DFT results

cubic CaLaIr$_4$ in F$\bar{4}$3m
functional: DFT-r2SCAN
elastic constant (C11): 244 GPa
elastic constant (C12): 154 GPa
elastic constant (C44): 65.2 GPa

triclinic MnV(PO$_4$)$_2$F$_2$ in P$\bar{1}$
functional: r²SCAN+U
elastic constant (C44): 54.8 GPa
elastic constant (C55): 48.6 GPa
elastic constant (C66): 18.8 GPa
elastic constant (C14): -5.2 GPa
elastic constant (C15): -1.1 GPa
elastic constant (C16): -11.8 GPa

triclinic Na$_2$UW$_2$O$_{10}$ in P$\bar{1}$
functional: DFT-r2SCAN
elastic constant (C44): 47.0 GPa
elastic constant (C55): 29.5 GPa
elastic constant (C66): 38.5 GPa
elastic constant (C14): -1.6 GPa
elastic constant (C15): 11.4 GPa
elastic constant (C16): 12.7 GPa

orthorhombic TbPtSn in Pnma
functional: DFT-r2SCAN
elastic constant (C44): 54.7 GPa
elastic constant (C55): 45.3 GPa
elastic constant (C66): 43.8 GPa

tetragonal Sc$_5$Sb$_4$Te in I4/m
functional: r²SCAN+rVV10
elastic constant (C11): 154 GPa
elastic constant (C12): 38.7 GPa
elastic constant (C13): 23.9 GPa
elastic constant (C33): 172 GPa
elastic constant (C44): 31.1 GPa
elastic constant (C66): 46.0 GPa

Ca7Si3N2 in P2/m
functional: DFT-r2SCAN
elastic constant (C46): 5.9 GPa

Sr2SnGeSe4 in P2/m
functional: r²SCAN+rVV10
elastic constant (C44): 45.2 GPa
elastic constant (C55): 45.2 GPa
elastic constant (C66): 31.6 GPa
elastic constant (C15): -17.6 GPa
elastic constant (C25): 17.8 GPa
elastic constant (C35): 0.1 GPa

monoclinic CoO$_2$ in C2/m
functional: r²SCAN+U+rVV10
elastic constant (C44): 11.6 GPa
elastic constant (C55): 13.5 GPa
elastic constant (C66): 122 GPa
elastic constant (C15): 5.2 GPa
elastic constant (C25): -5.1 GPa
elastic constant (C35): 0.1 GPa

orthorhombic Sc$_3$ZnIn in Cmcm
functional: DFT-r2SCAN
elastic constant (C11): 139 GPa
elastic constant (C12): 59.0 GPa
elastic constant (C13): 15.6 GPa
elastic constant (C22): 96.6 GPa
elastic constant (C23): 58.8 GPa
elastic constant (C33): 140 GPa

MgSiO3 in Pbcn
functional: DFT-r2SCAN
elastic constant (C44): 88.5 GPa
elastic constant (C55): 55.6 GPa
elastic constant (C66): 67.5 GPa

monoclinic ZnMnCr$_2$F$_8$ in C2/m
functional: r²SCAN+U
elastic constant (C11): 152 GPa
elastic constant (C12): 24.6 GPa
elastic constant (C13): 82.3 GPa
elastic constant (C22): 192 GPa
elastic constant (C23): 77.0 GPa
elastic constant (C33): 147 GPa

Mg6BiSb in Amm2
functional: r²SCAN+rVV10
remark: elastically unstable
elastic constant (C11): 64.9 GPa
elastic constant (C12): 37.9 GPa
elastic constant (C13): 26.6 GPa
elastic constant (C22): 84.2 GPa
elastic constant (C23): 19.8 GPa
elastic constant (C33): 27.3 GPa

triclinic RePCl$_9$ in P$\bar{1}$
functional: r²SCAN+rVV10
elastic constant (C44): 7.5 GPa
elastic constant (C55): 8.2 GPa
elastic constant (C66): 10.2 GPa
elastic constant (C14): 0.8 GPa
elastic constant (C15): -1.2 GPa
elastic constant (C16): -2.8 GPa

monoclinic KBPO$_4$F in Cc
functional: DFT-r2SCAN
elastic constant (C44): 21.6 GPa
elastic constant (C55): 21.4 GPa
elastic constant (C66): 45.3 GPa
elastic constant (C15): 1.8 GPa
elastic constant (C25): -0.3 GPa
elastic constant (C35): 1.2 GPa

monoclinic Ir$_3$GeB in P2$_1$/m
functional: DFT-r2SCAN
elastic constant (C44): 135 GPa
elastic constant (C55): 94.7 GPa
elastic constant (C66): 90.1 GPa
elastic constant (C15): -4.1 GPa
elastic constant (C25): -14.3 GPa
elastic constant (C35): 42.6 GPa

La2Mg4NiAg in Amm2
functional: DFT-r2SCAN
elastic constant (C11): 68.7 GPa
elastic constant (C12): 44.4 GPa
elastic constant (C13): 29.5 GPa
elastic constant (C22): 67.3 GPa
elastic constant (C23): 35.9 GPa
elastic constant (C33): 91.7 GPa